Formula, Symmetry, System, Theory, Result
GaCuPt₄, C2/m, "(110)-oriented surface, 10.8 Å film", SevenNet-0 (machine-learned potential), surface energy per unit area 1.38 J/m^2
ordered Ge₀.₅Si₅.₅C, Cm, "neutral missing Si atom (v_Si) (site 11 of 11), 28-atom cell", MS-PBEl, average DOS within approximately ±0.4 eV of the Fermi level 0.121 states/eV per atom